DFT results

RbCsSc2Se4 (P-6m2); PET-MAD-S 1.6 (machine-learned potential); formation energy per atom -1.9 eV per atom
Ag3InSb2 (I4/mmm); TM; formation energy per atom 0.2 eV per atom
Sc2AuAg3 (P4mm); AM05 (remark: doubtful: it includes the strain energy of another functional's geometry); formation energy per atom -0.5 eV per atom
Mn2NiPt9 (P-3m1); PET-OMat-S (machine-learned potential); formation energy per atom -0.3 eV per atom
InZrTe (P4/nmm); AM05 (remark: doubtful: it includes the strain energy of another functional's geometry); formation energy per atom -0.3 eV per atom
ordered Hf0.75Zr0.25 (Cmmm); PET-OMat-S (machine-learned potential); formation energy per atom 0.1 eV per atom
InGa2Al2P5 (I-4m2); DFT-LDA (remark: doubtful: it includes the strain energy of another functional's geometry); formation energy per atom -0.4 eV per atom
Ru2IrSi3 (P4/mmm); r2SCAN-L; formation energy per atom -0.4 eV per atom
InGa3NAs3 (Cm); HSE06 hybrid DFT; formation energy per atom -0.2 eV per atom
PbAs2Te4 (R-3m); DFT-LDA; formation energy per atom -0.1 eV per atom
RuIrNiAl3 (P3m1); DFT (PBEsol); formation energy per atom -0.8 eV per atom
Mo7Au (P4/mmm); HSE06 hybrid DFT (remark: doubtful: it includes the strain energy of another functional's geometry); formation energy per atom 0.2 eV per atom
Cr2GaB (P63/mmc); PET-OMat-S (machine-learned potential); formation energy per atom -0.1 eV per atom
Cu2ZnSiSe4 (I-42m); HSE06 hybrid DFT (remark: doubtful: it includes the strain energy of another functional's geometry); formation energy per atom -0.5 eV per atom
SnPt2S2Se4 (C2/m); r2SCAN+SOC (remark: doubtful: it includes the strain energy of another functional's geometry); formation energy per atom -0.5 eV per atom
ordered Ca0.5Sr1.5Zn (P4mm); r2SCAN meta-GGA; formation energy per atom -0.1 eV per atom